Simulation summary

DFT (r2SCAN) predicts that N on O's site next to a vacancy of O in monoclinic HfO2 (P21/c) (on the O site with 4 Hf neighbours at a mean 2.20 Å and the O site with 3 Hf neighbours at a mean 2.08 Å, net spin 1 μB at charge 0 and 0 μB at charge -1, in a metastable form at charge -1) (remark: such energies were too low in their lab check) has a vertical photoionization energy (electron release from charge -1) of 1.78 eV.
HISS predicts that S_N in wurtzite AlN (total magnetic moment 0 μB for q = +1 and 1 μB for q = 0) (remark: such values missed their lab check) has a vertical photoionization energy (electron release from charge 0) of 2.27 eV and a vertical emission energy if radiative (hole capture at charge 0) of 4.35 eV.
DFT (r2SCAN) gives Hg_Ti in rutile TiO2 (P42/mnm) (total magnetic moment 1 μB for q = +1 and 0 μB for q = 0) (remark: one charge is never the lowest (negative U); depends on the cell's size; the host also self-traps holes; such energies were too low in their lab check) a vertical photoionization energy (hole release from charge +1) of 1.14 eV.
hybrid DFT (HSE06) gives the (H_i–Ca_Ga) defect complex in β-Ga2O3 (6-coordinate Ga site, mean Ga–O bond length 2.00 Å, spin-only moments 1 μB (charge +1) and 0 μB (charge 0)) (remark: the host also self-traps holes; such energies were too low in their lab check) a vertical photoionization energy (hole release from charge +1) of 1.80 eV.
DFT (r2SCAN) predicts that Sr_Zr in monoclinic ZrO2 (spin magnetic moments of 2 and 1 μB in charge states +2 and +1, respectively, metastable in charge state +1) (remark: the same atoms are lower as another defect; one charge would lose its carrier to a band; the host also self-traps holes; such energies were too low in their lab check) has a vertical photoionization energy (hole release from charge +2) of 0.36 eV.
DFT (r2SCAN) gives Al on Si's site next to interstitial C in diamond cubic Si (Fd-3m) (net spin 1 μB at charge 0 and 0 μB at charge -1, in a metastable form at charge -1) (remark: such energies were too low in their lab check) a vertical photoionization energy (electron release from charge -1) of 0.19 eV, a vertical emission energy if radiative (hole capture at charge -1) of 0.58 eV and a vertical photoionization energy (hole release from charge 0) of 0.73 eV.
HISS gives the (H_i–Y_Zr) defect complex in ordered Hf0.5Zr0.5O2 (Pc) (spin magnetic moments of 1 and 0 μB in charge states -1 and -2, respectively, metastable in charge state -2) (remark: one charge is never the lowest (negative U); such values missed their lab check) a vertical photoionization energy (electron release from charge -2) of 5.36 eV.
hybrid DFT (HSE06) gives the (Sc_Si–O_C) defect complex in 4H-SiC (at the h site of C and the k site of Si, spin moment 0 μB in charge state +1 and 1 μB in charge state 0) (remark: such energies were too low in their lab check) a vertical photoionization energy (electron release from charge 0) of 1.74 eV and a vertical emission energy if radiative (hole capture at charge 0) of 1.40 eV.
hybrid DFT (HSE06) predicts that Al_i in corundum (Al2O3) (spin magnetic moments of 0 and 1 μB in charge states -1 and -2, respectively, metastable in charge state -1) (remark: a lower electronic state was found; such energies were too low in their lab check) has a vertical photoionization energy (electron release from charge -2) of 2.46 eV and a vertical emission energy if radiative (hole capture at charge -2) of 5.65 eV.
HISS gives O_i in bixbyite Y2O3 (total magnetic moment 0 μB for q = +2 and 1 μB for q = +1) (remark: the host also self-traps holes; such values missed their lab check) a vertical photoionization energy (hole release from charge +2) of 5.92 eV.
hybrid DFT (HSE06) gives Te_O in cubic In2O3 (total magnetic moment 0 μB for q = +2 and 1 μB for q = +1) (remark: one charge is never the lowest (negative U); such energies were too low in their lab check) a vertical photoionization energy (electron release from charge +1) of 1.51 eV.
hybrid DFT (HSE06) gives the (O_i–P_Si) defect complex in β-Si3N4 (spin magnetic moments of 1 and 0 μB in charge states -2 and -3, respectively, metastable in charge state -3) (remark: one charge is never the lowest (negative U); such energies were too low in their lab check) a vertical photoionization energy (electron release from charge -3) of 2.87 eV and a vertical emission energy if radiative (hole capture at charge -3) of 2.90 eV.
DD-r²SCAN gives Cr_La in A-La2O3 (total magnetic moment 1 μB for q = +4 and 0 μB for q = +3) (remark: an unsure charge correction; the host also self-traps holes; such values missed their lab check) a vertical photoionization energy (hole release from charge +4) of 2.01 eV.
hybrid DFT (HSE06) gives the (S_N–O_N) defect complex in wurtzite GaN (P63mc) (total magnetic moment 1 μB for q = +1 and 0 μB for q = 0) (remark: one charge is never the lowest (negative U); the pair isn't bound at some charges; such energies were too low in their lab check) a vertical photoionization energy (electron release from charge 0) of 1.59 eV and a vertical emission energy if radiative (hole capture at charge 0) of 1.62 eV.